Simulation summary

Compound  Symmetry  Theory  Formation energy [eV per atom]
ZrNi2Hg3  P6/mmm  PBEsol  0.2